{"compound": "cyclo[CH(SiH2)CHCHCHCH] adsorbed on Si-terminated Mo5Si3(110)", "method": "RPBE//rev-vdW-DF2", "remark": "the same calculation in rev-vdW-DF2 missed its lab check", "energy of formation from SiH₄(g), CH₄(g) and H₂(g) [eV]": 5.83}
{"compound": "an N vacancy near the interface of Si4O5N2 on Si(001)", "system": "2.1 Å into the amorphous Si4O5N2 from interface 1, at a site bonded to 3 Si, Fermi level at the VBM of Si, against N2 molecules", "method": "r2SCAN meta-GGA", "remark": "one site in one model; the defect moves or rebonds away from this site; not checked against measurements", "formation energy (q = +1) [eV]": 3.48}
{"compound": "CH₂C(O)CHCO on Ni(111)", "method": "optB88-vdW//rev-vdW-DF2", "remark": "the same calculation in rev-vdW-DF2 missed its lab check", "energy of formation from CH₄(g), H₂O(g) and H₂(g) [eV]": 4.75}
{"compound": "AlBr₂ adsorbate on Al₃Ti(110), Al-terminated", "method": "RPBE//rev-vdW-DF2", "remark": "the same calculation in rev-vdW-DF2 missed its lab check", "formation energy (reference species: Al(s), HBr(g), H₂(g)) [eV]": -2.96}
{"compound": "SiH₂Cl adsorbate on the Ni/Si-terminated NiSi(111) slab with a pre-existing Si adlayer of 2.6 atoms nm⁻²", "system": "slab cell with a surface area of 1.16 nm²", "method": "optB88-vdW//rev-vdW-DF2", "remark": "the same calculation in rev-vdW-DF2 missed its lab check on clean surfaces", "energy of formation from SiH₄(g), HCl(g) and H₂(g) [eV]": -1.53, "E_ads − E_ads(clean surface), positive if weaker [eV]": 0.30}
{"compound": "one added water molecule (whole or as two hydroxyls) in amorphous Ga-Zn oxide (Ga:Zn = 1:5)", "system": "at a site beside a void where it rests at charge 0 as two hydroxyls, with O bonded to Zn at 1.94 Å, Zn at 2.01 Å, Zn at 2.36 Å, and O bonded to Zn at 2.12 Å, Zn at 2.13 Å, Zn at 2.14 Å, Fermi level at the conduction band minimum, against water vapour", "method": "r2SCAN meta-GGA", "remark": "a learned potential made the glass; not checked against measurements, and a related check on crystals missed; without dispersion; one site in one model", "defect formation energy, q = 0 [eV]": -1.81}
{"compound": "MoH2(cyclo[CCHCHCHCH])Cp adsorbed on Mo(321)", "method": "r2SCAN+rVV10//rev-vdW-DF2", "remark": "the same calculation in rev-vdW-DF2 missed its lab check; some starts fell apart, so it may be short-lived", "formation energy (reference species: Mo(s), CH₄(g), H₂(g)) [eV]": 7.36}
{"compound": "Sc(Me-amd)2 adsorbed on Sc/Si-terminated ScSi(010) (axes c < a < b)", "system": "Me-amd: N,N'-dimethylacetamidinate", "method": "r2SCAN+rVV10//rev-vdW-DF2", "remark": "the same calculation in rev-vdW-DF2 missed its lab check; the program warned about an electronic state", "ΔE_f [Sc(s), CH₄(g), NH₃(g), H₂(g) reference] [eV]": 4.13}
{"compound": "SiFN(CH₃)₂ adsorbed on C49 TiSi₂(021) with Si termination (a < c < b setting)", "method": "rev-vdW-DF2", "remark": "this method missed its lab check", "formation energy w.r.t. CH₄(g), NH₃(g), SiH₄(g), HF(g) and H₂(g) [eV]": -0.72}
{"compound": "CHNH₂ adsorbed on IrAl(110) exposing both Al and Ir atoms", "method": "RPBE//rev-vdW-DF2", "remark": "the same calculation in rev-vdW-DF2 missed its lab check", "energy of formation from CH₄(g), NH₃(g) and H₂(g) [eV]": 1.31}
{"compound": "N occupying the oxygen site in amorphous 2:1:3 In-Ga-Zn oxide", "system": "mean over sites, Fermi level at the conduction band minimum, against ½N₂ and ½O₂", "method": "DD-PBE0", "remark": "a learned potential made the glass; not checked against measurements, and a related check on crystals missed", "defect formation energy, q = +1 [eV]": 5.62, "defect formation energy, q = -1 [eV]": 3.75}
{"compound": "ring-C6 adsorbed on Si-terminated TaSi2(10-12)", "system": "ring-C6: a ring of bare carbon atoms", "method": "rev-vdW-DF2", "remark": "this method missed its lab check; the surface itself rearranges", "formation energy relative to CH₄(g) and H₂(g) [eV]": 9.80}
{"compound": "adsorbed MoO₂(NH)Br on β-phase Mo₂N(001) with a mixed Mo–N termination", "method": "optB88-vdW//rev-vdW-DF2", "remark": "the same calculation in rev-vdW-DF2 missed its lab check; the program warned about an electronic state", "E_f [Mo(s)/HBr(g)/NH₃(g)/H₂O(g)/H₂(g) references] [eV]": -5.06}
{"compound": "CH3CNHCH adsorbed on Ru(0001)", "method": "RPBE//rev-vdW-DF2", "remark": "the same calculation in rev-vdW-DF2 missed its lab check", "energy of formation from CH₄(g), NH₃(g) and H₂(g) [eV]": 4.02}
{"compound": "Rh(acac) adsorbed on Si-terminated MnP-type RhSi(011) (axes b < a < c)", "system": "acac: acetylacetonate", "method": "r2SCAN+rVV10//rev-vdW-DF2", "remark": "the same calculation in rev-vdW-DF2 missed its lab check", "ΔE_f [Rh(s), CH₄(g), H₂O(g), H₂(g) reference] [eV]": 4.04}
{"compound": "CH3CH2CH2C adsorbed on Si-terminated CoSi2(111)", "method": "r2SCAN+rVV10//rev-vdW-DF2", "remark": "the same calculation in rev-vdW-DF2 missed its lab check", "formation energy relative to CH₄(g) and H₂(g) [eV]": 3.79}
{"compound": "BH₂ on Co(0001)", "method": "r2SCAN+rVV10//rev-vdW-DF2", "remark": "the same calculation in rev-vdW-DF2 missed its lab check", "formation energy relative to BH₃(g) and H₂(g) [eV]": -1.65}
{"compound": "CHCHC adsorbate on RuAl(100), Al-terminated", "method": "rev-vdW-DF2", "remark": "this method missed its lab check", "formation energy relative to CH₄(g) and H₂(g) [eV]": 4.24}
{"compound": "oxygen vacancy (V_O) close to the interface between amorphous Al₂O₃ and amorphous In₃GaZn₂O₈", "system": "layer: amorphous In₃GaZn₂O₈, distance from interface 2: 0.6 Å, bonded atoms: 1 Al + 1 Ga + 1 In, Fermi level: VBM of a-In₃GaZn₂O₈, reference: O₂ molecules", "method": "r2SCAN meta-GGA", "remark": "one site in one model; not converged with the cell's size; a lower structure may be missing; not checked against measurements", "formation energy (q = +2) [eV]": 1.91}
{"compound": "substitutional F at the O site in amorphous InGaZnO₄ quenched at 270 K/ps", "system": "site-averaged (n = 3), defect anion environment 2 In + 1 Ga, E_F at the conduction band minimum, reference states ½F₂ and ½O₂", "method": "HSE06 hybrid DFT", "remark": "a learned potential made the glass; not checked against measurements", "defect formation energy, q = +1 [eV]": -0.56}
{"compound": "CH3O adsorbed on Pt(111)", "method": "RPBE//rev-vdW-DF2", "remark": "the same calculation in rev-vdW-DF2 missed its lab check", "energy of formation from CH₄(g), H₂O(g) and H₂(g) [eV]": 2.50}
{"compound": "interstitial O₂ in amorphous In-Zn-O (In:Zn = 2:1)", "system": "at a site beside a void where it rests at charge 0 as a triplet O2 molecule, with O bonded to Zn at 2.33 Å, and O bonded to Zn at 2.35 Å, Fermi level at the conduction band minimum, against O2 gas", "method": "HSE06 (relaxed in HSE06)", "remark": "a learned potential made the glass; not checked against measurements, and a related check on crystals missed; without dispersion; one site in one model; includes a lasting rearrangement of the glass", "defect formation energy, q = -1 [eV]": 0.42, "defect formation energy, q = -2 [eV]": -0.18}
{"compound": "interstitial H near the interface of Al2O3 on As-terminated In0.5Ga0.5As(001)", "system": "1.3 Å into the In0.5Ga0.5As from interface 2, the lower As-terminated (001) face of In0.5Ga0.5As against Al2O3, bonded to 1 As at charge +1, bonded to 1 As at charge -1, Fermi level at the VBM of In0.5Ga0.5As, against H2 molecules", "method": "r2SCAN meta-GGA", "remark": "one site in one model; a charge may be bound only by the small cell; not checked against measurements", "formation energy (q = 0) [eV]": 0.12}
{"compound": "atomic Ir adsorbed on Ir(111) precovered with 3.9 CO per nm²", "system": "slab cell with a surface area of 1.03 nm²", "method": "rev-vdW-DF2", "remark": "this method missed its lab check on clean surfaces", "formation energy relative to the Ir bulk phase [eV]": 2.24, "E_ads − E_ads(clean surface), positive if weaker [eV]": 0.41}